r²SCAN predicts that MnS₅Sr₂Zr (Cmc2₁) (remark: without LO-TO splitting) has a highest phonon wavenumber at q = 0 (without LO–TO splitting) of 358 cm⁻¹.

r²SCAN predicts that Sr3SF3 (R-3) (remark: without LO-TO splitting) has a highest phonon wavenumber at q = 0 (without LO–TO splitting) of 284 cm⁻¹.